DFT results

According to MVS, a v_{Nb} (q = 0) center in Ba2FeNbO6 (space group Fm-3m) (simulation box of 40 atoms) (remark: not the ground state) has a net spin moment of the cell of 15 μB and a largest spin moment on one atom of 3.886 μB. According to HSE12s, the Ni2ZrGe2(100) surface (space group I4/mmm) (t_film = 5.7 Å) has a density of states within about 0.2 eV of the Fermi level of 0.547 states/eV per atom.